compound, system, functional, remark, IR intensity per cell with the field normal to the surface [km/mol]
α-cristobalite SiO₂(101) with a single-silanol density of 4.9 nm⁻², "band of the bend of OH bonded to Si (the higher in wavenumber of 2 such; one mode per cell) at the reacting site before the step Hf-O-H* + SiMe3(NMe2) → Hf-O-SiMe3* + HNMe2 (earlier: HfCl4 binds at O-H and loses Cl as HCl, then H2O replaces the grafted group's Cl with OH, releasing HCl (three times)), in-plane cell area of 1.6 nm²", PBEsol, not checked against measurements, 24